1. TiWCrC₃ (P3m1), on the lattice of TiWTaC3: HSE06 total magnetic moment per atom 0.4 μB per atom
2. Zr₆Ga₂FeN₃ (C2/m): PBEsol+SOC total magnetic moment per atom 0.2 μB per atom